Computed values

Calculations on substitutional Cl on Si sites at the (131) twin boundary of C54-TiSi2 (A = 0.73 nm² per solute, unit cell set with c > b > a) with r2SCAN (remark: not checked against measurements) yield an energy of the solute at its most stable segregation site minus that on a substitutional site in bulk TiSi2 of -0.36 eV.